Simulation summary

When a Br substitutional on O in wurtzite ZnO (charge +1) is calculated with DFT-r2SCAN, the Br–Zn distance to the 3 nearest Zn neighbors is 2.45 Å, the Br–Zn bond-stretching force constant (3 nearest Zn neighbours) is 3.7 eV/Å², the Br–Zn distance (4th nearest Zn atom) is 2.51 Å and the Br–Zn stretching force constant for the 4th nearest Zn atom is 2.8 eV/Å².